crystal; space group; method; remark; result
Cu2AlInSeSTe2; P1; DFT (r2SCAN); -; "hole mass (harmonic mean over directions) 0.298 m_e; highest zone-centre vibration of the computed cell 378.5 cm⁻¹; energy of mixing from Cu2Al2SeSTe2 and Cu2In2SeSTe2 in the C2 structure 3.074 meV/atom"
SrLa₂TiO₆; R-3; r²SCAN+rVV10; -; hole mass (harmonic mean over directions) 1.554 m_e
Sc₄GeO₈; C2/m; DFT (r2SCAN); doubtful; hole mass (harmonic mean over directions) 6.696 m_e
InB₄PAs₄; I-4; r²SCAN+rVV10; -; hole mass (harmonic mean over directions) 0.263 m_e